Calculated properties

When substitutional Sc (Ta site) at the 1/2⟨111⟩ dislocation of screw character in tantalum (space group Im-3m, no. 229) (b = 1/2⟨111⟩, line direction ⟨111⟩, defect spacing of 8.5 Å along the line) is calculated with GGA-PBEsol, the shortest interatomic distance to Sc at the core is 2.82 Å, the net charge of Sc at the dislocation core from Löwdin population analysis is 0.27 e, the separation between the most favourable binding site and the centre of the dislocation core is 1.5 Å and the percentage excess in Voronoi volume at its preferred site in the pristine core is 2.5 %.